First-principles data

When WCu4Al (Cmmm) is calculated with GGA-PBEsol, the bulk modulus B0 is 180 GPa.
We ran HSE06 on La3LuAu4O4 (I4mm) and found that its C11 is 148.0 GPa, its C12 is 40.21 GPa, its C13 is 57.05 GPa, its C33 is 112.6 GPa and its C44 is -3.00 GPa.
We ran PBE0 on W2SO5 (P4mm) (+1.5% biaxial strain in the (110) plane) (remark: without LO-TO splitting) and found that its highest optical phonon frequency at Γ is 1079 cm⁻¹.
When ZnTl2Se4 (P-42m) is calculated with r²SCAN (remark: without LO-TO splitting), the highest optical phonon frequency at Γ is 200 cm⁻¹.
When ScZrO (P4/nmm) is calculated with SevenNet-0 (machine-learned potential), the volume per atom is 15 Å³ per atom.
We ran DD-PBE0 on GeTiO4 (Cmmm) and found that its calculated electronic band gap is 2.8 eV.
We ran PET-OMat-S (machine-learned potential) on Cr3Si-type V3Ni and found that its heat of formation is -0.2 eV per atom.
When La2PdSi3 (Pmm2) (+3% biaxial strain in the (001) plane) is calculated with r²SCAN, the calculated electronic band gap is 0.0 eV.
We ran LDA on Ti6AgAl (P-6m2) and found that its calculated electronic band gap is 0.0 eV.
When LiYS2 (I41/amd) (-1.6% biaxial strain in the (001) plane) is calculated with GGA-PBEsol, the elastic strain energy is 6.011 meV per atom and the average in-plane stress (tensile positive) is -3.143 GPa.
When LiC2O2 (C2/m) (+2% biaxial strain in the (010) plane, other dimensions held) is calculated with HISS, the calculated smallest valence-to-conduction band gap at the same k-point is 4.837 eV, the elastic strain energy is 3.135 meV per atom and the average in-plane stress (tensile positive) is 2.186 GPa.
When BaSrGaGe (Amm2) is calculated with HSE12s, the calculated electronic band gap is 0.0 eV.